DFT results

Compound; Case; Functional; Remark; Surface energy relative to the bulk and H2 molecules [J/m²]
lonsdaleite germanium; (0001) facet, hydrogen-terminated film, 13.4 Å thick; rSCAN; doubtful: it includes the strain energy of another functional's geometry; 0.263